Simulation summary

[r²SCAN] corundum aluminum(III) oxide, In_i diffusion, triply positive: Em (3D) = 3.34 eV
[HSE] Ag2MgGaF7 weberite, (013) face, terminated by 2 F over F and F, from the bulk band edges: electron affinity χ = 4.14 eV